DFT results

Task: estimate the r²SCAN result for Re on the Co site (Re_Co) in Co2Ta (Fd-3m) (substitution level 1/16) (remark: doubtful).
Answer: net spin magnetisation per cell 22.53 Bohr magnetons

Q: What does HSEsol give for a (10-11)-oriented CrV4 surface (R-3m) (13.8 Å thick)?
A: The D(E) averaged from about 0.2 eV below to about 0.2 eV above E_F is 0.768 states/eV per atom.

Q: What does GGA-PBEsol give for BiCaCu (F-43m)?
A: The incompressibility is 55 GPa.

Task: estimate the GGA-PBEsol result for BaCa3Sr4Cd8 (R3m).
Answer: incompressibility 19 GPa

Q: What does HSE06 give for a (11-20)-oriented FeLaO3 surface (R-3c) (8.2 Å thick)?
A: The magnetic moment per atom is 0.87 μB per atom.

Q: What does HISS give for a (110)-oriented Ga2O7Si2 surface (C2/m) (4.8 Å thick)?
A: The electron affinity is 3.75 eV.

Task: estimate the BEEF-vdW result for a (110) thin film of Ag5La4Sr (t ≈ 8 Å, outermost Ag atoms replaced with Au).
Answer: work function 3.11 eV

Task: estimate the MACE-MPA-0 (machine-learned potential) result for a neutral vacancy on the Nb sublattice (V_Nb) in FeNb2 (I4/mmm) (niobium-rich, 27 atoms/cell).
Answer: formation energy E_f 2.36 eV

Q: What does HSE06 give for a neutral vacancy on the N sublattice (V_N) (next to 2 Hf and 4 Ti) in Hf3N6Ti2Zr (P4/mmm) (48-atom supercell)?
A: The D(E) averaged from about 0.4 eV below to about 0.4 eV above E_F is 0.320 states/eV per atom.

Task: estimate the r²SCAN result for a (010)-oriented AgCl7Cs2 surface (I4/mmm) (3.8 Å thick).
Answer: ionisation energy 6.65 eV

Q: What does r2SCAN+D3(BJ) give for an isolated sheet of F4Pd (Cmce) (thickness of 3 layers)?
A: The work function is 9.59 eV.

Task: estimate the HSE06 result for a (11-20)-oriented AlB3N4 surface (R3m) (4.0 Å thick).
Answer: electron affinity 4.00 eV

Task: estimate the HSE06 result for Sn on the Sb site (Sn_Sb) (site 1 of 5) in Ga4In2PSb5 (P3m1) (substitution level 1/20) (remark: doubtful).
Answer: net spin magnetisation per cell 0.499 Bohr magnetons and maximum spin magnetic moment on a single atom 0.061 Bohr magnetons

Q: What does WC give for a (110)-oriented chalcopyrite AgInSe2 surface (10.7 Å thick)?
A: The electron affinity is 4.73 eV.

Q: What does GGA-PBEsol give for a neutral vacancy on the Rb sublattice (V_Rb) in AgCaF6Rb2 (P4/mmm) (relative to the pure elements, supercell of 30 atoms)?
A: The formation energy E_f is 4.52 eV.

Task: estimate the HSE06 result for Re substituting for Cu in LaCuO3 (R-3c) (1 in 8) (remark: doubtful: a missing or small moment may come from starting with too little spin, or none).
Answer: D(E) averaged from about 0.4 eV below to about 0.4 eV above E_F 0.120 states/eV per atom

Q: What does BEEF-vdW give for a (10-10)-oriented AlAu2Hf surface (P63/mmc) (11.4 Å thick) (remark: doubtful: it includes the strain energy of another functional's geometry)?
A: The surface energy γ is 1.63 J/m2.

Q: What does SevenNet-l3i5 (machine-learned potential) give for I on the Se site (I_Se) (site 6 of 7) in Hf3Se7Te3Zr2 (P3m1) (substitution level 1/21) (remark: doubtful: it includes the strain energy of another functional's geometry)?
A: The substitution energy is 0.53 eV.

Q: What does HSE06 give for a neutral Cu-on-Al antisite defect (Cu_Al) (next to 6 Al and 6 Cu) in Al2Cu2Ni (R3m) (relative to the pure elements, supercell of 35 atoms) (remark: doubtful: it includes the strain energy of another functional's geometry)?
A: The formation energy E_f is -0.32 eV.

Task: estimate the HSE06 result for As2Ga3InP2 (Cm).
Answer: effective mass of electrons 0.10 m_e

Task: estimate the LDA result for Bi2Si2O7 (C2/m).
Answer: E_form -2.35 eV per atom

Q: What does LDA give for H substituting for O in anti-CdI2-type Ti2O (P-3m1) (1 in 9) (remark: doubtful: it includes the strain energy of another functional's geometry)?
A: The substitution energy is 5.03 eV.

Q: What does r2SCAN+SOC give for a (110)-oriented AgAu2CuSn2 surface (Cmme) (8.0 Å thick) (remark: doubtful: it includes the strain energy of another functional's geometry)?
A: The surface energy γ is 0.65 J/m2.

Task: estimate the GGA-PBEsol result for a (001)-oriented NbNi4P2 surface (P42/mnm) (3.5 Å thick).
Answer: calculated band gap 0.00 eV

Q: What does HISS give for a (110) film of MgTiZn2 (about 9 Å thick, with Cd for the outermost Mg)?
A: The D(E) averaged from about 0.2 eV below to about 0.2 eV above E_F is 0.320 states/eV per atom.

Task: estimate the HSE06 result for Au2GeSb (R-3m).
Answer: D(E) averaged from about 0.4 eV below to about 0.4 eV above E_F 0.389 states/eV per atom

Q: What does GGA-PBEsol give for C4NbSi3 (Pm)?
A: The D(E) averaged from about 0.4 eV below to about 0.4 eV above E_F is 0.218 states/eV per atom.

Task: estimate the PET-MAD-S 1.6 (machine-learned potential) result for Pd substituting for Cu (site 2 of 2) in SrCu (P63/mmc) (1 in 16).
Answer: substitution energy -1.14 eV

Q: What does r²SCAN give for a (100)-oriented As2Ga5PSb2 surface (I-4m2) (4.1 Å thick)?
A: The ionisation energy is 5.02 eV.

Task: estimate the HSE06 result for a neutral Sb vacancy (site 2 of 2) in In7PAs4Sb2 (P1) (28-atom cell, from the pure elements) (remark: doubtful: it includes the strain energy of another functional's geometry).
Answer: formation energy E_f 2.55 eV

Q: What does HSE06 give for Pd on the Sn site (Pd_Sn) in 1T-Se2Sn (substitution level 1/9) (remark: doubtful: it includes the strain energy of another functional's geometry)?
A: The substitution energy is 0.17 eV.

Q: What does r²SCAN give for a (001)-oriented Cr4S8Sn surface (F-43m) (10.0 Å thick) (remark: doubtful: the gap is so narrow that the bands may be crossed or inverted)?
A: The calculated band gap is 0.04 eV.